First-principles data

Q: What does r2SCAN give for an O atom (bonded to 2 Ga and 1 Zn; 3.89 Å from the defect) at interstitial H (charge -1; as H on metal; nearest metals Zn at 1.6 Å, Zn at 1.7 Å, Zn at 3.0 Å, Ga at 3.1 Å and Zn at 3.2 Å) in non-crystalline InGaZnO4 (remark: not checked against measurements; a learned potential made the glass; usually not the lowest form at this charge; without the cell's charged background, about 0.2 eV higher per unit of positive charge; with the core hole its sign may differ)?
A: The O 1s binding energy shift in the initial-state approximation, relative to the O mean in the pristine film is 0.17 eV and the defect-induced initial-state shift in the O 1s binding energy of the same atom is 0.07 eV.